Simulation summary

initially bare AlN(10-10), after adsorbing 4.3 HF per nm², 0.93 nm² cell
functional: r²SCAN+rVV10
remark: from a provisional projection
⟨ICOHP⟩ of H–N bonds, added H bound to 1 N: -8.63 eV
avg. H-N bond order from ICOBI, added H on 1 N: 0.83